First-principles data

## B2 IrAl (Pm-3m), Cr substituting for Al, 1 in 16
r2SCAN results
substitution energy E_sub: 1.61 eV

## Ba2OsRhO6 (R-3)
r2SCAN results
volume: 13.2 Å3/atom

## Cu4Pt3 (I4/mmm, #139)
PET-OMat-S (machine-learned potential) results
volume: 13.5 Å3/atom

## Cu3Zn (I4/mmm), Ni substituting for Cu (site 2 of 2), 1 in 24
PBEsol results
density of states within about 0.4 eV of the Fermi energy: 0.299 states/eV per atom

## Ir2RuY4(10-11) surface (R-3m, #166), 8.1 Å film
PBEsol results
γ_surf: 1.46 J m⁻²

## SnLi2O3(100) surface (Cmc21, #36), 5.0 Å film
optB88-vdW results
ionization potential: 6.42 eV

## NiRhSi4(11-20) surface (R-3m, #166), 5.8 Å film
PBEsol results
density of states within about 0.2 eV of the Fermi energy: 0.554 states/eV per atom

## DyLiSe2 (R-3m, #166)
PBEsol results
lattice constant a: 4.009 angstrom
c lattice constant: 19.11 angstrom